Calculated properties

Formula  Space group  System  Method  Remark  Result
gas-phase dissociative ionization e⁻ + Co(MeCp)H → Co(MeCp)⁺ + H + 2 e⁻  -  -  B2GP-PLYP-D3(BJ)//ωB97X-D3(BJ)  not checked against measurements  thermochemical threshold at 0 K 9.54 eV
substitutional S at the Mo site in a freestanding 2H-MoS2 monolayer under a compressive biaxial strain of 2%  -  -  r2SCAN+rVV10+SOC  such values missed their lab check  (1−/2−) double acceptor level above the valence band 2.40 eV; (1−/2−) double acceptor level below the conduction band -0.48 eV; vacuum-referenced (-1/-2) charge transition level -3.63 eV
an isolated pair of neutral Mg and Ge atoms  -  lowest electronic state found, classical scattering by the repulsive part of the potential, by centre-of-mass energy  scalar-relativistic r2SCAN  not checked against measurements  σm at 100 eV 3.01 Å²; σm at 300 eV 1.76 Å²; σm at 1000 eV 0.863 Å²; σm at 3000 eV 0.394 Å²
Re2Al  I4/mmm  interstitial C  r2SCAN  -  defect relaxation volume (216-site supercell) 5.7 Å^3; nearest defect atom–Al distance 1.88 Å; QTAIM charge of the C defect atom -1.71 e
two-atom system of uncharged O and As in free space  -  lowest electronic state found, spin-unrestricted  scalar-relativistic r2SCAN  -  difference between the numbers of majority- and minority-spin electrons at 0.45 Å 3; difference between the numbers of majority- and minority-spin electrons at 0.5 Å 3; difference between the numbers of majority- and minority-spin electrons at 0.6 Å 1; difference between the numbers of majority- and minority-spin electrons at 0.7 Å 3; difference between the numbers of majority- and minority-spin electrons at 0.8 Å 1; difference between the numbers of majority- and minority-spin electrons at 0.9 Å 1
free-standing h-BN monolayer with an Pt adatom  -  -  HSE06  the conduction band edge is a weakly bound state; such values missed their lab check  (1+/0) donor level below the conduction band 5.69 eV; (0/1−) acceptor level below the conduction band 1.41 eV
melt-quenched amorphous InGaZnO4 (quench rate 3 K/ps)  -  O atom (bonded to 2 In, 1 Ga and 1 Zn; 2.88 Å from the defect) at interstitial H (charge -1; as H on metal; nearest metals Zn at 1.7 Å, In at 1.8 Å, In at 2.8 Å, Ga at 3.3 Å and Zn at 3.5 Å)  r2SCAN  not checked against measurements; a learned potential made the glass; usually not the lowest form at this charge; without the cell's charged background, about 0.2 eV higher per unit of positive charge; with the core hole its sign may differ  ΔEB(O 1s, initial state) with respect to the pristine-film O average 0.18 eV; ΔEB(O 1s, initial state) with respect to the same site in the defect-free cell -0.13 eV
elementary step AlH(CH3)2Br* + TiBr3* → Ti(CH3)Br3* + AlH(CH3)Br* on the Al-terminated (110) surface of γ-TiAl  -  -  harmonic transition-state theory on optB88-vdW//rev-vdW-DF2  the same calculation in rev-vdW-DF2 missed its lab check on barriers; a bond is so stretched that an adsorbate may be little more than its pieces; the path may rise further; the barrier may be far too high, as the path may not begin at the reactant's lowest pose; only an estimate, as no saddle converged  log10 of the forward rate constant in site⁻¹ s⁻¹ at 200 °C and unit coverages 7.5; log10 of the forward rate constant in site⁻¹ s⁻¹ at 300 °C and unit coverages 8.2; log10 of the forward rate constant in site⁻¹ s⁻¹ at 400 °C and unit coverages 8.7
amorphous In-Ga-Zn-O (In:Ga:Zn = 4:2:3)  -  O atom (bonded to 3 In and 1 Ga; 3.89 Å from the defect) at interstitial H (charge -1; as H on metal; nearest metals In at 1.8 Å, In at 2.1 Å, Zn at 2.5 Å, Ga at 2.5 Å and Zn at 3.2 Å)  r2SCAN  not checked against measurements; a learned potential made the glass; usually not the lowest form at this charge; without the cell's charged background, about 0.2 eV higher per unit of positive charge; with the core hole its sign may differ  ΔEB(O 1s, initial state) with respect to the pristine-film O average 0.30 eV; ΔEB(O 1s, initial state) with respect to the same site in the defect-free cell 0.03 eV
two-atom system of uncharged V and Ba in free space  -  lowest electronic state found, classical scattering by the repulsive part of the potential, by centre-of-mass energy  scalar-relativistic PBE0  not checked against measurements  σm at 100 eV 4.59 Å²; σm at 300 eV 2.84 Å²; σm at 1000 eV 1.48 Å²; σm at 3000 eV 0.774 Å²
surface reaction SiI3OC(CH3)(CHC(CH3)(O))(ads) → acac(ads) + SiI3(ads) on CoSi2(111) with Si termination  -  acac: acetylacetonate  optB88-vdW//rev-vdW-DF2  the same calculation in rev-vdW-DF2 missed its lab check; a lower, chelated state may have been missed; only an estimate, as no saddle converged  activation barrier relative to the adsorbed reactant 0.70 eV
clean α-Al2O3(0001)  -  N atom (bonded to 2 C and Si, and to Al of the surface; one of 2 alike) of intact adsorbed SiH(NMe2)3, coverage 0.73 per nm²  r2SCAN ΔSCF on r2SCAN+rVV10 geometries  not checked against measurements  N 1s XPS chemical shift vs. gas-phase SiH[N(CH3)2]3 (N bonded to 2 C and Si) 1.66 eV; N 1s core-level shift in the initial-state approximation, referenced to N bonded to 2 C and Si in gaseous HSi(NMe2)3 2.73 eV; final-state (screening) part of the N 1s shift (relative to N bonded to 2 C and Si in gaseous SiH(NMe2)3) -1.07 eV